Calculated properties

According to DFT-LDA, HfO2 (polar orthorhombic Pca2₁) doped with Sc on 6.25% of the cation sublattice and charge-balanced by vacancies on 1.56% of O sites (coherently strained (111) film, +3% biaxial, disorder represented by one Hf30Sc2O63 quasirandom cell, single ferroelectric domain, 1-axis long, 3-axis parallel to the fluorite-referenced polarization) (remark: not checked against measurements) has a stiffness tensor element c44 of 75 GPa, a stiffness tensor element c55 of 53 GPa and a stiffness tensor element c66 of 95 GPa.
According to r²SCAN, a Ga atom (bonded to 4 O; 2.77 Å from the defect) at an O vacancy holding one H (charge -1; as H on metal; the missing O was bonded to 2 Ga and 1 Zn; nearest metals Ga at 1.8 Å, Zn at 2.0 Å, Ga at 2.8 Å, Zn at 3.1 Å and Zn at 3.6 Å) in low-density amorphous InGaZnO4 (5.24 g/cm³) (remark: such values missed their lab check; a learned potential made the glass; it may ionize in a larger cell; metals trap two of the electrons, and in HSE06 such forms are almost never as stable as charge +1) has a C_Q(⁷¹Ga) of 30.8 MHz and an electric-field-gradient (EFG) asymmetry η of 0.74.
According to detailed balance with unit sticking on rev-vdW-DF2, W(110) with adsorbed SiCl2 (remark: this method missed its lab check on binding energies; some starts fell apart, so it may be short-lived) has a log10 k_des (s⁻¹) at 200 °C of -14.9, a log10 k_des (s⁻¹) at 300 °C of -9.4 and a log10 k_des (s⁻¹) at 400 °C of -5.5.
According to r²SCAN, an O atom (bonded to 3 Ga; 2.77 Å from the defect) at an O vacancy holding one H (charge -1; as H on metal; the missing O was bonded to 2 Ga and 1 Zn; nearest metals Ga at 1.3 Å, Ga at 2.0 Å, Zn at 2.1 Å, Ga at 3.1 Å and Ga at 3.3 Å) in amorphous Ga-Zn oxide (Ga:Zn = 2:1) (remark: not checked against measurements; a learned potential made the glass; metals trap two of the electrons, and in HSE06 such forms are almost never as stable as charge +1; without the cell's charged background, about 0.2 eV higher per unit of positive charge; with the core hole its sign may differ) has an initial-state O 1s core-level binding energy shift relative to the O average in the defect-free film of 0.45 eV and an initial-state contribution to the O 1s binding energy shift, referenced to the same atom with no defect present of -0.05 eV.
At the r2SCAN+rVV10 level, the band of the O-H stretch of OH bonded to Si (2 modes per cell) at the reacting site before the step O-H* + Hf(MeCp)2Me(OMe) → O-Hf(MeCp)2(OMe)* + CH4 on (101) surface of α-cristobalite SiO2 with 4.9 Q³ silanols/nm² (1.6 nm² per periodic cell) shows an average bond length for the stretching mode of 0.964 Å and a k∥ (Cartesian, interatomic, along the bond) of 48.9 eV/Å².
At the ωB97M-V//ωB97X-D3(BJ) level, the SH⁻ + MgCl fragmentation channel in DEA to gaseous MgCl(SH) (remark: not checked against measurements) shows a thermochemical threshold Eth(0 K) of 1.33 eV.
According to B3LYP-D4/C-PCM, the first intermediate in the aqueous cleavage of the Si-N bond of Si(NH2)3-NHCH3 (a cluster model of SiCN) by F⁻ (3 further explicit waters, etchant at 1 mol/L, associative path; at this point: adduct) has a distance between the central Si and the leaving N of 1.865 Å, an interatomic distance between Si and F in the new bond of 1.798 Å and an angle of the new bond relative to the bond to the leaving group of 176 °.
At the PBEsol on rescaled r2SCAN geometries level, a substrate-free layer, 1.9 nm thick, parallel to the (110) plane of AlRu [Pm-3m] (slab of 9 atomic layers, ordered H adlayer (7.9 atoms/nm²) on the top surface, 300 K, transport along [1-10]) (remark: not checked against measurements; a slightly lower magnetic state may exist; for the clean film: functionals differ widely on its moments) shows a G_bal/G_bal,clean along the same crystal direction of 0.895.
At the HSE level, GaPdLi2 [F-43m] (remark: not checked against measurements) shows a ρ₀λ product (constant mean free path approximation) of 8.19 ×10⁻¹⁶ Ω m².
According to PBE0-D3(BJ)//ωB97X-D3(BJ), the gas-phase dissociative ionization e⁻ + GaHBr2 → GaBr2⁺ + H + 2 e⁻ (remark: not checked against measurements) has a thermochemical threshold Eth(0 K) of 10.88 eV.
At the B2GP-PLYP-D3(BJ)//ωB97X-D3(BJ) level, gas-phase dissociative attachment (e + BCl2(NCO) → NCO + BCl2⁻) (remark: not checked against measurements) shows a thermochemical threshold Eth(0 K) of 4.53 eV.
According to CCSD(T)//ωB97X-D3(BJ), gas-phase BH(OH)⁺ production via e⁻ + BH(OH)2 → BH(OH)⁺ + OH + 2e⁻ (remark: not checked against measurements) has a thermochemical threshold Eth(0 K) of 13.31 eV.
According to transition-state theory on r2SCAN+rVV10, the reaction SiHCl3(g) → SiHCl2* + Cl* (dissociative adsorption) at two bonded surface atoms (bare Si and bare Si) on H-terminated Si(110) except at the reaction site (in-plane supercell area 1.25 nm²) (remark: this method missed its lab check on barriers) has a lg(r/s⁻¹) per free surface site, gas → TS, 1 Torr, 400 °C of 1.7, a lg(r/s⁻¹) per free surface site, gas → TS, 1 Torr, 600 °C of 1.6, a lg(r/s⁻¹) per free surface site, gas → TS, 1 Torr, 800 °C of 1.6, a lg(r/s⁻¹) per free surface site, gas → TS, 1 Torr, 1000 °C of 1.6, a base-10 logarithm of the rate constant (s⁻¹) at 400 °C, with the adsorbed state as the initial state of 10.3 and a base-10 logarithm of the rate constant (s⁻¹) at 600 °C, with the adsorbed state as the initial state of 10.7.
At the PBE0-D3(BJ)//ωB97X-D3(BJ) level, gaseous CoCp(CO)(NH3) (name: ammine(carbonyl)(cyclopentadienyl)cobalt) (remark: not checked against measurements; a ground state's spin is unsure) shows a vertical ionization potential of 6.27 eV, a first adiabatic ionization energy of 5.85 eV and an adiabatic electron affinity for forming the anion as weakly bound fragments of 0.55 eV.
At the B3LYP-D4/C-PCM level, the second intermediate in the aqueous cleavage of the Si-N bond of Si(NH2)3-NH2 (a cluster model of silicon nitride) by water (helped by H3PO4) (3 further explicit waters, etchant at 1 mol/L, associative path; at this point: adduct) shows a distance between the central Si and the leaving N of 1.937 Å, an interatomic distance between Si and O in the new bond of 1.942 Å and an angle of the new bond relative to the bond to the leaving group of 177 °.
At the transition-state theory on HSE06-D3(BJ)//r2SCAN+rVV10 level, the reaction O-[C4H12NSi]* + TiCl4 → O-TiCl3* + [C4H12NSi]Cl* at a full inhibitor layer of bis(dimethylamino)dimethylsilane (bound by SiMe2(NMe2)2 + H* → SiC4H12N* + C2H7N; 2.0 per nm²) on OH-terminated amorphous TiO2 (4.1 OH nm⁻²) (at a gas pressure of 10 Pa, in a 1.46 nm² simulation cell) (remark: not checked against measurements; one patch of a glass that a learned potential made; the product can fall back, so it assumes a further step that takes 1 s; with estimated vibrations) shows a log10 of net reaction events per site per second at 150 °C, disregarding competing reactions of -5.6, a log10 of net reaction events per site per second at 250 °C, disregarding competing reactions of -7.2 and a log10 of net reaction events per site per second at 350 °C, disregarding competing reactions of -8.2.
At the rev-vdW-DF2 level, the reaction B2* → 2 B* on Al/Ir-terminated IrAl(110) shows a d(B–B) at the saddle point for the bond being cleaved of 2.60 Å, a ν_imag of the transition state (magnitude, slab frozen) of 160 cm^-1, a net Bader charge on the adsorbate in the activated complex of -0.13 e and a ΔZPE‡ (forward) of -0.06 eV.
At the ωB97M-V//ωB97X-D3(BJ) level, the gas-phase reaction W(NH3)⁺ → W + NH3⁺ (remark: not checked against measurements; a ground state's spin is unsure) shows a 0 K dissociation energy of 5.21 eV.
According to rev-vdW-DF2, the reaction ScCp2* → Sc(cyclo[CCHCHCHCH])(Cp)* + H* on Al/Sc-terminated Al3Sc(111) (remark: this method missed its lab check) has an activation barrier relative to the adsorbed reactant of 0.83 eV.
According to CCSD(T)//ωB97X-D3(BJ), the gas-phase electron–IrHF2 collision process yielding the IrHF⁺ fragment ion, a neutral F atom and 2 free electrons (remark: not checked against measurements) has a thermochemical threshold Eth(0 K) of 14.16 eV.
According to r2SCAN-D4//ωB97X-D3(BJ), the removal of one hydrogen atom from an isolated CHFBrI molecule to leave CFBrI (remark: not checked against measurements) has a bond cleavage energy at 0 K of 3.80 eV.
According to transition-state theory on ωB97M-V//r2SCAN+rVV10, the reaction [CH3S]* + Mo(CO)6 → [CH3S]Mo(CO)5* + CO at a full inhibitor layer of methanethiol (bound by MeSH + OH* → CH3S* + H2O; 4.5 per nm²) on OH-terminated amorphous Al2O3 (7.2 OH nm⁻²) (at a gas pressure of 10 Pa, in a 1.11 nm² simulation cell) (remark: not checked against measurements; one patch of a glass that a learned potential made; the slab has a lower form; with estimated vibrations) has a log10 of net reaction events per site per second at 150 °C, disregarding competing reactions of -6.4, a log10 of net reaction events per site per second at 250 °C, disregarding competing reactions of -5.1 and a log10 of net reaction events per site per second at 350 °C, disregarding competing reactions of -4.2.
At the HSE06 on r2SCAN geometries level, an O atom (bonded to 2 In and 1 Ga; 3.28 Å from the defect) at interstitial H (charge +1; as a hydroxyl; nearest metals Ga at 2.4 Å, In at 2.5 Å, Zn at 2.8 Å, Ga at 2.9 Å and In at 3.4 Å) in amorphous multicomponent oxide with In, Ga and Zn cations in a mole ratio of 2:2:1 (remark: such values missed their lab check; a learned potential made the glass; the sign means little, as η is near 1) shows a ¹⁷O NMR quadrupolar coupling parameter C_Q of -4.51 MHz.
According to r²SCAN, a V_O filled by one H in amorphous In-Ga-O, In:Ga = 3:1 (q = -1, H bound to Ga (1.88 Å), In (1.92 Å) and In (2.25 Å), with its nearest O at 2.47 Å) (remark: a learned potential made the glass; this method's wavenumbers just missed their lab check) has a largest harmonic wavenumber of the hydrogen vibrations of 1361 cm^-1 and a net atomic charge of H from Bader analysis of -0.49 e.
According to transition-state theory on HSE06-D3(BJ)//r2SCAN+rVV10, the reaction SiCl2(g) + Cl* → SiCl3* (insertion in a surface bond) at a surface Ge atom on Cl-terminated Ge(110) (in-plane supercell area 1.36 nm²) (remark: not checked against measurements; includes the strain of a crowded layer) has a lg(r/s⁻¹) per free surface site, gas → TS, 1 Torr, 300 °C of -0.2, a lg(r/s⁻¹) per free surface site, gas → TS, 1 Torr, 400 °C of 0.1, a lg(r/s⁻¹) per free surface site, gas → TS, 1 Torr, 500 °C of 0.3, a base-10 logarithm of the rate constant (s⁻¹) at 300 °C, with the adsorbed state as the initial state of 7.1, a base-10 logarithm of the rate constant (s⁻¹) at 400 °C, with the adsorbed state as the initial state of 7.8 and a base-10 logarithm of the rate constant (s⁻¹) at 500 °C, with the adsorbed state as the initial state of 8.2.
At the r2SCAN+rVV10 on rescaled rev-vdW-DF2 geometries level, Pt(111) with one Pt atom 4.6 Å below the surface replaced by Hf (remark: the same calculation in rev-vdW-DF2 missed its lab check on pure metals) shows an energy to replace one platinum atom with hafnium using the elemental solids as reservoirs of -4.92 eV.
According to r2SCAN-D4//ωB97X-D3(BJ), the reactant complex of the gas-phase ligand exchange Ti(N(CH3)2)3Cp + AlH3 → TiH(N(CH3)2)2Cp + AlH2(N(CH3)2) (singlet) (remark: not checked against measurements) has a ΔH(298 K) relative to separated reactants of -120.9 kJ/mol.
At the r2SCAN+rVV10//rev-vdW-DF2 level, breakdown of Mo(C6H6)2* into Mo(C6H6)* and C6H6* on an Mo(110) surface carrying a preadsorbed H layer of 11.4 atoms per nm² (slab cell with a surface area of 1.75 nm²) (remark: the same calculation in rev-vdW-DF2 missed its lab check on clean surfaces' barriers; any barrier to entering the layer is left out; DFT didn't follow the whole path) shows a saddle-point energy with respect to the gaseous reactant of -0.78 eV.
At the a collision-limit estimate on CCSD(T)//PBE0-D3(BJ) level, the gas-phase reaction YPh3 → YPh2 + Ph (remark: not checked against measurements) shows an upper-bound log10 k(p→∞) at 200 °C, with k in s⁻¹ of -18.3, an upper-bound log10 k(p→∞) at 300 °C, with k in s⁻¹ of -11.7 and an upper-bound log10 k(p→∞) at 400 °C, with k in s⁻¹ of -7.1.
At the a collision-limit estimate on ωB97M-V//PBE0-D3(BJ) with Lindemann falloff level, the gas-phase reaction Al(N(CH3)2)(CH3)2 → Al(CH3)2 + N(CH3)2 (remark: not checked against measurements) shows a log₁₀ kub (s⁻¹), upper bound at T = 300 °C and p(N2) = 100 Pa of -17.3.
At the r²SCAN level, HfO2 (polar orthorhombic Pca2₁) doped with Be on 3.12% of the cation sublattice and charge-balanced by vacancies on 1.56% of O sites (no applied stress, one SQS realization with cell contents Hf31BeO63) shows a ⟨ε^S⟩, static relative permittivity of 21.7, a clamped static relative permittivity along a (long axis) of 18.9, an ε22(0), electronic plus ionic, at fixed strain of 23.5 and a clamped static relative permittivity along the polar axis c of 22.6.
According to HSE06 on r2SCAN geometries, Si3Ge in the P-4m2 structure with 6.25% substitution of Ge by Sb (7.5×10²⁰ cm⁻³) (ordered alloy, periodically repeated neutral dopants, lattice constants fixed at the undoped r2SCAN values, no SOC) (remark: this method missed its lab check) has a rigid-band conductivity effective mass of the pure host at the same free-electron density of 0.433 m₀ and an unscreened Drude plasma frequency of the pure host with equivalent rigid-band electron doping of 1.55 eV.